Simulation summary

crystal & symmetry & case & theory & remark & energy of formation [eV/atom] \\
\hline
Co3Al5 & Pm & - & PBE & doubtful: it includes the strain energy of another functional's geometry & -0.30 \\
SbP$_5$As$_6$ & Cm, monoclinic & - & r2SCAN & doubtful: it includes the strain energy of another functional's geometry & 0.08 \\
Ta2NbMoCo8 & P3m1 & - & PET-OMat-S (machine-learned potential) & - & -0.14 \\
Pb$_3$HgS$_4$ & P3m1, trigonal & - & PBEsol & - & -0.28 \\
GaAl2B3N6 & Cm & - & PBEsol & - & -0.96 \\
W3Ag & P2/m & - & MACE-MPA-0 (machine-learned potential) & - & 0.46 \\
LiAg2Sn & Pm-3m & - & PBE+D3 & doubtful: it includes the strain energy of another functional's geometry & -0.15 \\
BaCaTi2O6 & P4/mmm & - & PBEsol & - & -3.17 \\
Pt2NiCd & C2/m & - & rSCAN & doubtful: it includes the strain energy of another functional's geometry & -0.11 \\
Mg2Cd & Fm-3m & - & vdW-DF2 & - & -0.02 \\
Ca2ZrTiO6 & P4/mmm & - & PBE & - & -3.09 \\
Pb$_2$BiNbO$_6$ & Amm2, orthorhombic & - & PBEsol & - & -1.66 \\
TaWMo$_2$S$_8$ & Imm2, orthorhombic & - & optB88-vdW & doubtful: it includes the strain energy of another functional's geometry & -1.07 \\
B$_3$P$_2$As & Cm, monoclinic & - & r2SCAN & - & -0.34 \\
Cd$_3$Zn$_5$S$_8$ & P3m1, trigonal & - & PBE & - & -0.82 \\
ReMoS$_2$Se$_2$ & Pm, monoclinic & - & PBE+D3(BJ) & - & -0.57 \\
Ta$_3$TiSe$_8$ & - & 2D sheet & r2SCAN & doubtful: it includes the strain energy of another functional's geometry & -0.97 \\
NaLaPb$_2$O$_6$ & I$\bar{4}$2m, tetragonal & - & PBE & doubtful: it includes the strain energy of another functional's geometry & -1.53 \\
ZrHfSi$_2$ & Pmmm, orthorhombic & - & PW91 & doubtful: it includes the strain energy of another functional's geometry & -0.49 \\
Ru$_2$Co$_3$Ni$_3$ & P4mm, tetragonal & - & MACE-MPA-0 (machine-learned potential) & - & 0.14 \\
pyrochlore Y$_2$Mn$_2$O$_7$ & - & spins ferromagnetic & PBEsol & - & -2.73 \\
PtSSe & P3m1, trigonal & P3m1 order with 25% unlike pairs & MACE-MPA-0 (machine-learned potential) & doubtful: it includes the strain energy of another functional's geometry & -0.30 \\
PbAl$_2$HfO$_6$ & Imm2, orthorhombic & - & LDA & - & -3.17 \\
YSc2N3 & P-3m1 & - & PBE & - & -1.81 \\